Crystal & Symmetry & System & Method & Result \\
\hline
TiMoCN & #157 & - & TASK & DOS near E$_{F}$ (about ±0.4 eV) 0.421 states/eV per atom \\
Ti$_{4}$Co$_{7}$Ni & #10 & external pressure of 10 GPa & optB86b-vdW & DOS near E$_{F}$ (about ±0.4 eV) 1.334 states/eV per atom \\
BaSr$_{3}$Hg$_{4}$In$_{4}$ & #6 & using the BaSr$_{3}$Zn$_{4}$In$_{4}$ cell parameters & DFT (r2SCAN) & DOS near E$_{F}$ (about ±0.4 eV) 0.442 states/eV per atom \\
NbMo$_{2}$W & #40 & - & DFT (r2SCAN) & DOS near E$_{F}$ (about ±0.4 eV) 0.689 states/eV per atom; highest Γ-point phonon frequency of the simulation cell 284.3 cm^-1; mixing enthalpy with respect to Pm$\bar{3}$n Nb$_{3}$W and Pm$\bar{3}$n Mo$_{3}$W -29.54 meV per atom \\
HfAlB$_{4}$ & #191 & 2/2 SL & DFT (PBEsol) & DOS near E$_{F}$ (about ±0.4 eV) 0.166 states/eV per atom \\
D022 NbAl3 & I4/mmm & - & DFT (PBEsol) & DOS near E$_{F}$ (about ±0.4 eV) 0.179 states/eV per atom \\
MgHg$_{3}$O$_{4}$ & #65 & - & r²SCAN+D3(BJ) & DOS near E$_{F}$ (about ±0.4 eV) 0.121 states/eV per atom \\
Y$_{3}$ScS$_{4}$ & #221 & - & DFT (r2SCAN) & DOS near E$_{F}$ (about ±0.4 eV) 0.453 states/eV per atom \\